formula  case  method  remark  result
AlEt3 adsorbed on fluorinated monoclinic HfO2(001), with 7.6 bridging F per nm²  molecularly adsorbed at 0.95 per nm²  HSE06-D3//r2SCAN+rVV10  not checked against measurements; one of several forms of this termination; counts from the monomer, though the vapour can be largely dimers; the surface is metastable, as it has a lower form  adsorption energy (negative if bound) -2.16 eV
C2H2/C54-TiSi2(111) (Si-terminated)  -  r2SCAN+rVV10//rev-vdW-DF2  the same calculation in rev-vdW-DF2 missed its lab check  adsorption energy E_ads (negative = bound) -2.61 eV; formation energy w.r.t. CH4(g) + H2(g) 2.30 eV
CH2C(OH)CHCO(ads) on Rh(111)  -  RPBE//rev-vdW-DF2  the same calculation in rev-vdW-DF2 missed its lab check  adsorption energy E_ads (negative = bound) -1.31 eV; formation energy referenced to gas-phase CH4, H2O and H2 6.19 eV
Al(C2H5)Cl2 adsorbed on Al-terminated Al3Ta(110)  -  r2SCAN+rVV10//rev-vdW-DF2  the same calculation in rev-vdW-DF2 missed its lab check  adsorption energy E_ads (negative = bound) -2.20 eV; formation energy taking Al(s), CH4(g), HCl(g) and H2(g) as the reference states -2.87 eV
Al(CH3)ClF adsorbed on the Al-terminated (110) surface of γ-TiAl  -  rev-vdW-DF2  this method missed its lab check  adsorption energy E_ads (negative = bound) -1.81 eV; ΔE_f (vs. Al(s), CH4(g), HCl(g), HF(g), H2(g)) -3.60 eV
SiH4 adsorbed on Si(111)-(1×1)-H with monolayer H termination of the top Si atoms  molecularly adsorbed at 0.87 per nm²  RPA@PBEsol//r2SCAN+rVV10  not checked against measurements  adsorption energy (negative if bound) -0.10 eV
BCl3(ads) on Mo(321)  -  rev-vdW-DF2  this method missed its lab check; some starts fell apart, so it may be short-lived  adsorption energy E_ads (negative = bound) -2.36 eV; formation energy referenced to gas-phase HCl, BH3 and H2 -4.77 eV
Mo(CO)6 on an otherwise clean Co(0001) surface  molecularly adsorbed at 1.19 per nm²  r2SCAN+rVV10  this method missed its lab check; at best metastable, as a reacted form is lower in r2SCAN+rVV10  adsorption energy (negative if bound) -2.49 eV
SiF4 adsorbed on hydroxylated bixbyite Y2O3(111), with 3.1 bridging OH per nm²  coverage 0.52 per nm², intact  r2SCAN+rVV10  not checked against measurements  adsorption energy (negative if bound) -2.59 eV
Hdmpd adsorbed on Ru(10-15)  Hdmpd: 2,4-dimethyl-1,3-pentadiene  r2SCAN+rVV10//rev-vdW-DF2  the same calculation in rev-vdW-DF2 missed its lab check  adsorption energy E_ads (negative = bound) -3.68 eV; formation energy w.r.t. CH4(g) + H2(g) 3.53 eV
SiH2Cl2 adsorbed on Si0.5Ge0.5(100)-(2×1), with one H on each dimer atom  coverage 0.82 per nm², intact  RPA@PBEsol//r2SCAN+rVV10  not checked against measurements; one random arrangement of the alloy  adsorption energy (negative if bound) -0.25 eV
CH3CH(CH3)NCH2 on Si-terminated CoSi2(111)  -  RPBE//rev-vdW-DF2  the same calculation in rev-vdW-DF2 missed its lab check  adsorption energy E_ads (negative = bound) -0.28 eV; formation energy referenced to gas-phase CH4, NH3 and H2 4.47 eV
GaCl3 adsorbed on hydroxylated wurtzite ZnO(10-10), with 3.0 terminal OH, 3.0 bridging OH and 3.0 H2O per nm²  coverage 0.75 per nm², intact  ωB97M-V//r2SCAN+rVV10  not checked against measurements; counts from the monomer, though the vapour can be largely dimers; a bond of the surface opens  adsorption energy (negative if bound) -2.10 eV
atomic H adsorbed on Cu(100), with half a layer of Cl in fourfold hollows (c(2×2))  surface coverage 0.99 /nm²  vdW-DF2  not checked against measurements  adsorption energy (negative if bound) -2.00 eV; ΔE_ads relative to ½ H2(g) 0.45 eV
HfCp(NMe2)3 adsorbed on amorphous SiO2 with 2.1 OSiMe3 and 2.1 OH per nm²  coverage 0.69 per nm², intact  HSE06-D3//r2SCAN+rVV10  not checked against measurements; one small patch, and a learned potential made the glass; the surface is metastable, as it has a lower form  adsorption energy (negative if bound) -0.90 eV
GaCl3 adsorbed on hydroxylated β-Ga2O3(010), with 5.8 terminal OH and 5.8 bridging OH per nm²  coverage 0.73 per nm², intact  HSE06-D3//r2SCAN+rVV10  not checked against measurements; counts from the monomer, though the vapour can be largely dimers  adsorption energy (negative if bound) -1.98 eV
O2/a-InGaZnO4, clean amorphous surface  molecularly adsorbed at 0.86 per nm²  r2SCAN+rVV10  not checked against measurements; one small patch, and a learned potential made the glass  adsorption energy (negative if bound) -0.30 eV
Cl atom adsorbed on the Co/Si-terminated (100) surface of CoSi  -  optB88-vdW//rev-vdW-DF2  the same calculation in rev-vdW-DF2 missed its lab check  adsorption energy E_ads (negative = bound) -3.41 eV; formation energy w.r.t. HCl(g) + H2(g) -1.21 eV
H2S adsorbed on bare zinc-blende ZnS(110)  molecularly adsorbed at 0.82 per nm²  RPBE-D3//r2SCAN+rVV10  the same calculation in r2SCAN+rVV10 missed its lab check  adsorption energy (negative if bound) -0.73 eV
adsorption structure of CO on bare, non-hydroxylated m-ZrO2(-111)  molecularly adsorbed at 0.75 per nm²  r2SCAN+rVV10 in VASP  -  adsorption energy (negative if bound) -0.57 eV
TiBr4 adsorbed on bare Ge(100), with buckled dimers (p(2×2))  coverage 0.78 per nm², intact  ωB97M-V//r2SCAN+rVV10  the same calculation in r2SCAN+rVV10 missed its lab check  adsorption energy (negative if bound) -1.72 eV
SiF2 on an otherwise clean W(110) surface  molecularly adsorbed at 0.88 per nm²  rev-vdW-DF2  the same calculation in r2SCAN+rVV10 missed its lab check  adsorption energy (negative if bound) -2.49 eV
HfCl4 on 1 ML OH-capped 4H-SiC(0001) (one OH atop each top Si)  molecularly adsorbed at 1.02 per nm²  RPA@PBEsol//r2SCAN+rVV10  not checked against measurements; an idealized termination  adsorption energy (negative if bound) -0.30 eV
O2 on a fluorinated bixbyite In2O3(111) slab with 3.4 F in bridging sites per nm²  molecularly adsorbed at 0.56 per nm²  HSE06-D3//r2SCAN+rVV10  not checked against measurements  adsorption energy (negative if bound) -0.16 eV